Calculated properties

formula, space group, case, theory, remark, result
Co2Rh2Y4BC, I4/mmm, -, TM, -, density of states within about 0.2 eV of the Fermi energy 0.514 states/eV per atom; spin polarization near the Fermi level -14.28 %; largest atomic spin magnetic moment 0.747 μB
AgPt4Ba, F-43m, -, HISS, -, density of states within about 0.2 eV of the Fermi energy 0.410 states/eV per atom
Al2CuPtTi2, P-6m2, -, DFT (PBEsol), -, density of states within about 0.2 eV of the Fermi energy 0.825 states/eV per atom
Ga3Hf5, P4/mmm, -, N12, -, density of states within about 0.2 eV of the Fermi energy 0.555 states/eV per atom
Hf2ZrO, Cc, "+1% biaxial strain in the (001) plane, other dimensions held", HISS, -, density of states within about 0.2 eV of the Fermi energy 0.205 states/eV per atom; elastic strain energy 4.092 meV atom⁻¹; direction-averaged in-plane stress σ_ip (positive for tension) 3.671 GPa
Mg5Cd, P-62m, -, DFT (PBEsol), -, density of states within about 0.2 eV of the Fermi energy 0.363 states/eV per atom
InPt4Sc5, P4/mmm, -, vdW-DF, doubtful, density of states within about 0.2 eV of the Fermi energy 0.651 states/eV per atom
Sn4InCa, Immm, -, vdW-DF2, -, density of states within about 0.2 eV of the Fermi energy 0.461 states/eV per atom
Ni2In-type Co2Ge, -, -, AM05, -, density of states within about 0.2 eV of the Fermi energy 1.076 states/eV per atom
InVHf2, P4/mmm, -, revTPSS, -, density of states within about 0.2 eV of the Fermi energy 1.038 states/eV per atom; average Fermi velocity 2.860 10⁵ m/s
Sn4CuAuNi2, P-3m1, -, AM05, -, density of states within about 0.2 eV of the Fermi energy 0.415 states/eV per atom
PdSc2Sb3, P-4m2, biaxially strained by -1.5% in the (001) plane, r2SCAN meta-GGA, -, density of states within about 0.2 eV of the Fermi energy 0.544 states/eV per atom; elastic strain energy 5.143 meV atom⁻¹; direction-averaged in-plane stress σ_ip (positive for tension) -2.420 GPa